Calculated properties

Na3BO4 (P21/c, No. 14), (10-2)-oriented surface
functional: r2SCAN
surface energy: 0.49 J/m2